formula & space group & case & theory & remark & calculated band gap E_g [eV] & measured \\
\hline
rutile GeO2 & P42/mnm & -1% uniaxial strain along [110] & HSE06 & - & 3.8 & unstrained GeO2 (rutile, P42/mnm): band gap = 4.68 eV \\
body-centered cubic tantalum & - & (111) biaxial strain, ε = -1% & HSE06 & - & 0.0 & unstrained Ta (Im-3m): band gap = 0 eV (a metal, no gap) \\
B2 FeV & - & - & HSE06 & doubtful & 0.0 & - \\
HfGeO4 (hafnium germanate) & No. 119 & - & HSE06 & - & 4.8 & - \\
La2AgIn3 & No. 156 & at 6 GPa & HSE06 & - & 0.0 & - \\
Pt2Cu2InSn & No. 107 & - & HSE06 & - & 0.0 & - \\
ordered Zr0.25Ti0.75Si & No. 6 & - & r2SCAN & - & 0.0 & - \\
Zn2SnSiBiAs3 & No. 1 & - & BEEF-vdW & doubtful: the gap is so narrow that the bands may be crossed or inverted & 0.1 & - \\
Ge2LaNbO6 & No. 146 & - & DD-RSH-CAM & - & 4.0 & - \\
TaWTi2Si4 & No. 25 & - & MS-PBEl & - & 0.0 & - \\
Al3PAsSb & No. 21 & - & WC & - & 0.8 & - \\
CaLa2CrO6 & R-3 & - & LDA & - & 0.0 & - \\